DFT results

Within PBEsol ΔSCF on r2SCAN+rVV10 geometries, a surface Ti atom (bonded to 5 O, and to F of the adsorbate; 0.6 Å below the adsorbate-free surface's top heavy atom) beside reacted SiF4 (split into F3Si (on O and Ti) and F (on Ti)) on bare anatase TiO2(101) (coverage 0.86 per nm²) (remark: its lab check passed, but had no case like this; other products may be lower; less sure, as electrons probably drifted into a level that the hole pulls down; less sure for a transition metal in a compound) is found to have a core-level Ti 2p3/2 binding-energy shift (relative to the substrate's own line) of 0.47 eV.